Formula; Symmetry; Theory; Shear modulus (Hill average) [GPa]; Young's modulus (Hill average) [GPa]; Poisson's ratio (Hill average)
Zr2N2BrI; #25; rev-vdW-DF2; 27.19; 66.35; 0.220